DFT results

With r2SCAN meta-GGA, we obtain for SrMgBiH (space group P4/nmm) an I_IR of the most intense line of 3186 km/mol per formula unit, a volume-normalized sum of all IR mode intensities of 70.44 km/mol per Å³, a relative contribution of the strongest band to the total infrared intensity of 47 % and a highest zone-centre vibrational wavenumber excluding the longitudinal-optical (LO) shift of 786 1/cm.